DFT results

At the PET-MAD-S 1.6 (machine-learned potential) level, a copper dopant on a zinc site (next to 8 Zn) in intermetallic YScZn₆ (space group #123) (1 in every 24 substituted) shows a substitution energy E_sub of 0.07 eV.